Calculated properties

formula, theory, remark, "ΔE_seg (reference: same defect in bulk TaN, negative = segregation favored) [eV]"
(10-12) twin-boundary diffusion of interstitial Cu in WC-type TaN, RPBE, not checked against measurements, -4.89